DFT results

PBEsol run on HfZr5N6 (space group P-1, no. 2), point defect Pb_Zr (site 2 of 3), 1 in 10 finished: unit cell dimension a = 3.251 angstrom, length of lattice vector b = 5.639 angstrom, unit-cell edge length c = 8.586 angstrom, average bond length at the dopant site (6 nearest neighbors) = 2.460 angstrom, volume change per atom = 3.549 %
PBE run on ordered Ta0.75Nb0.25N (space group Pm, no. 6), point defect Zr_Ta (site 1 of 3), 16.7% Zr finished: unit cell dimension a = 5.673 angstrom, length of lattice vector b = 3.254 angstrom, unit-cell edge length c = 5.765 angstrom, average bond length at the dopant site (4 nearest neighbors) = 2.185 angstrom, volume change per atom = 2.125 %
r2SCAN run on HfNbCN (space group R3m, no. 160), point defect Cl_C, 1 in 7 finished: unit cell dimension a = 3.231 angstrom, unit-cell edge length c = 15.84 angstrom, average bond length at the dopant site (6 nearest neighbors) = 2.550 angstrom, volume change per atom = 3.598 %
PBEsol run on Bi2ScFeO6 (space group R3) finished: unit cell dimension a = 5.644 angstrom, unit-cell edge length c = 14.07 angstrom, ρ = 7.891 g cm⁻³, avg. NN distance rNN = 2.060 angstrom, average distance from Bi to its 6 nearest neighbors = 2.385 angstrom
r²SCAN+D3(BJ) run on WTiMoS6 (space group P3m1, no. 156) finished: unit cell dimension a = 3.218 angstrom, unit-cell edge length c = 18.21 angstrom
PBE run on In2SbBi (space group P4mm, no. 99), point defect Sn_Sb, 25% Sn finished: unit cell dimension a = 4.916 angstrom, unit-cell edge length c = 4.942 angstrom, average bond length at the dopant site (4 nearest neighbors) = 3.222 angstrom, volume change per atom = -0.875 %
PBE run on LaScBiAlO6 (space group R3, no. 146), point defect Sn_Al, 1 in 4 finished: unit cell dimension a = 5.843 angstrom, unit-cell edge length c = 14.01 angstrom, average bond length at the dopant site (6 nearest neighbors) = 2.082 angstrom, volume change per atom = 3.114 %
PBEsol run on ordered PbSe0.5Te0.5 (space group R-3m, no. 166), point defect Tl_Pb, 1 in 14 finished: unit cell dimension a = 4.437 angstrom, unit-cell edge length c = 21.62 angstrom, average bond length at the dopant site (6 nearest neighbors) = 3.165 angstrom, volume change per atom = -0.347 %